r2SCAN meta-GGA run on AlCa2Ga3, film with its surfaces parallel to the (010) planes, thickness ≈ 9 Å, indices referred to the ordered cell finished: work function = 3.74 eV
r2SCAN meta-GGA run on Ir2P2Y, film with its surfaces parallel to the (100) planes, about 8 Å thick, orientation given in the ordered crystal's axes, with cobalt in place of the outermost iridium finished: work function = 4.16 eV
DFT (PBEsol) run on Al6Ta (space group #139), (101) face, 8.4 Å thick film finished: work function = 4.01 eV
r2SCAN+SOC run on AuSn2Sb (space group R-3m), (11-20) surface, 8.4 Å film finished: work function = 4.47 eV
DFT (PBEsol) run on NbS2Te2W, neutral W vacancy in a sheet, 36 atoms/cell finished: work function = 5.03 eV
DFT-LDA run on NiPdSn2 (space group #164), (10-10) face, 13.9 Å thick film finished: work function = 4.47 eV
HSE06 hybrid DFT run on CoCuInBi (space group Pmc21), (010) surface, 16.4 Å film finished: work function = 4.32 eV
HSE06 hybrid DFT run on InLu2Ni2, film with its surfaces parallel to the (100) planes, roughly 7 Å in thickness, outermost Lu sites occupied by Y finished: work function = 3.00 eV
optB86b-vdW run on Ru4Ni (space group Immm), (010) surface, 5.5 Å film finished: work function = 5.10 eV
DFT-LDA run on CoCuNi2 (space group #123), (110) face, 7.0 Å thick film finished: work function = 5.12 eV
WC run on F8Fe2Mn (space group #121), (101) face, 8.7 Å thick film (remark: not the ground state) finished: work function = 7.15 eV
r2SCAN+rVV10 run on Nb3Te2 (space group #139), 2D sheet, 2 ML (remark: doubtful) finished: work function = 3.87 eV
DFT (PBEsol) run on As2LaMg2 (space group #164), (11-20) face, 10.9 Å thick film finished: work function = 3.08 eV
HSE06 hybrid DFT run on AuPt2 (space group #164), (0001) face, 13.9 Å thick film finished: work function = 5.87 eV
r2SCAN meta-GGA run on MgLa3Al (space group Cmcm), (001) surface, 10.9 Å film finished: work function = 3.21 eV
r2SCAN+D3(BJ)-ATM run on Zr3GaN (space group Cmcm), (110) surface, 12.9 Å film finished: work function = 3.31 eV